Within HSE06 on r2SCAN+rVV10 geometries, a freestanding (100)-oriented tetragonal HfO2 (P42/nmc) thin film with a thickness of 8 cation layers (indexed with a = 3.6 Å, b = 3.6 Å, c = 5.2 Å, 1 × (O → 2 F) per 37 Å² surface cell on each side) (remark: not checked against measurements; it may have no barrier to the lower form; only metastable; the k-mesh can miss a band edge) is found to have an E_vac − E_VBM at the surface with the higher E_vac of 9.78 eV, an ionisation energy I measured to the lower of the slab's two vacuum levels of 9.13 eV, a higher-vacuum-level-side electron affinity of 3.96 eV, an electron affinity χ at the face with the lower vacuum level of 3.31 eV and a calculated VBM–CBM gap (counting any surface states) of 5.8 eV.
Within r2SCAN+rVV10, a slab model of the monoclinic Hf0.5Zr0.5O2 (010) surface (P21/c, free-standing, 6 cation layers) (Hf and Zr ordered in alternating planes, 1 × (O → 2 F) per face per 27 Å² surface cell) (remark: not checked against measurements; the k-mesh can miss a band edge) is found to have an E_vac − E_VBM at the surface with the higher E_vac of 8.36 eV, an ionisation energy I measured to the lower of the slab's two vacuum levels of 8.09 eV, a higher-vacuum-level-side electron affinity of 3.86 eV, an electron affinity χ at the face with the lower vacuum level of 3.59 eV and a calculated VBM–CBM gap (counting any surface states) of 4.5 eV.
Within one-shot HSE06 on r2SCAN+rVV10 orbitals and geometries, a free-standing (101) slab of polar orthorhombic (Pca21) ZrO2 with 8 cation layers (polarization along c, fluorine substituted for oxygen 2:1 on both surfaces, 2 O replaced per surface per 37 Å² cell) (remark: not checked against measurements; it may have no barrier to the lower form; only metastable; the k-mesh can miss a band edge) is found to have an ionization potential of the positively poled surface of 8.14 eV, an ionisation potential at the negatively polarised face of 10.60 eV, an electron affinity of the positive polar surface of 3.39 eV, an electron affinity of the negative polar surface of 5.85 eV and a calculated VBM–CBM gap (counting any surface states) of 4.8 eV.
Within r2SCAN+rVV10, a substrate-free film with 10 layers of cations cut parallel to (-201) from a theta-phase Al2O3 crystal (C2/m) (Miller indices referred to a 11.8 × 2.9 × 5.6 Å cell, clean surface) (remark: not checked against measurements; the k-mesh can miss a band edge) is found to have a mean ionization potential (IP) of the top and bottom surfaces of 7.93 eV, an electron affinity averaged over both surfaces of 2.82 eV and a calculated VBM–CBM gap (counting any surface states) of 5.1 eV.